We ran HSE03 on LuKF₄ [P4/mmm, No. 123] and found that its theoretical electronic band gap is 8.2 eV.
We ran hybrid DFT (HSE06) on indium orthovanadate [I4₁/a, No. 88] and found that its theoretical electronic band gap is 3.1 eV.
When BaSrPb2Br2 [R3m] (1 + 1 superlattice) is calculated with AM05, the theoretical electronic band gap is 0.0 eV.
We ran PBEsol+DMFT on NaCuMnTeSe [P3m1, No. 156] (2 + 2 superlattice) and found that its theoretical electronic band gap is 1.0 eV.
We ran hybrid DFT (HSE06) on LuLa₃O [Pm3̄m, No. 221] and found that its theoretical electronic band gap is 0.0 eV.
We ran DFT-LDA on ScZrP₂ [R3̄m, No. 166] and found that its theoretical electronic band gap is 0.0 eV.
We ran B3PW91 on Na2ZnFeF6 [C2/m] (1 + 1 superlattice) and found that its theoretical electronic band gap is 3.3 eV.
When SrMgPH [P6̄m2, No. 187] is calculated with DD-RSH-CAM (remark: doubtful: the cell's symmetry or starting geometry may have kept it from a lower structure), the theoretical electronic band gap is 2.4 eV.
We ran DFT-LDA on Ge2AsP [Amm2] (3 + 3 superlattice) and found that its theoretical electronic band gap is 0.0 eV.
When Sn₆TeSe [Pmmm, No. 47] (1 + 1 superlattice) is calculated with hybrid DFT (HSE06), the theoretical electronic band gap is 0.0 eV.
We ran hybrid DFT (HSE06) on FeCoC [P2₁2₁2, No. 18] (2 + 2 superlattice) (remark: doubtful: the cell isn't fully relaxed) and found that its theoretical electronic band gap is 0.0 eV.
When Sc₂AlGaN₄ [Pm, No. 6] (2 + 2 superlattice) is calculated with r2SCANh, the theoretical electronic band gap is 3.8 eV.
When MgTiIrZn [F4̄3m, No. 216] is calculated with hybrid DFT (HSE06), the theoretical electronic band gap is 0.0 eV.
When Nb2Ru4TiAl [P4/mmm] (1 + 1 superlattice) is calculated with hybrid DFT (HSE06), the theoretical electronic band gap is 0.0 eV.
We ran hybrid DFT (HSE06) on TiCuAu [P6/mmm] (1 + 1 superlattice) and found that its theoretical electronic band gap is 0.0 eV.
We ran hybrid DFT (HSE06) on caesium cyanide [R3m, No. 160] and found that its theoretical electronic band gap is 6.3 eV.